First-principles data

According to r²SCAN, RhPdP (P4/nmm) has a computed E_gap of 0.0 eV.
According to SCAN, W₂N₃I₃ (Pm) has a computed E_gap of 0.0 eV.